Within RPBE, the Σ99 (7 7 10)[1-10] symmetric tilt grain boundary in bcc W (remark: not checked against measurements) is found to have an ideal work of separation of 4.53 J/m^2. Within DFT (PBEsol), the Σ73 (981)[-111] symmetric tilt grain boundary in fcc Cu (remark: not checked against measurements; a lower structure may exist; the work of separation may be too high; may not be converged; may depend on the cell's size) is found to have an ideal work of separation of 3.39 J/m^2. the Σ85 (760)[001] symmetric tilt grain boundary in fcc Rh was studied in RPBE (remark: not checked against measurements; a lower structure may exist; may depend on the cell's size), where its ideal work of separation equals 3.53 J/m^2. the fcc Ir(111) / 3.5 N atoms per nm² / fcc Ir(111) junction (listed from the bottom up, close-packed rows parallel, the two leads aligned) was studied in RPBE (remark: the same calculation in r2SCAN missed its lab check; an idealized interface), where its W_sep at the weakest cut equals 2.62 J/m^2. [1-210]-tilt (40-45) symmetric grain boundary in hexagonal close-packed ruthenium was studied in RPBE (remark: not checked against measurements), where its ideal work of separation equals 4.07 J/m^2.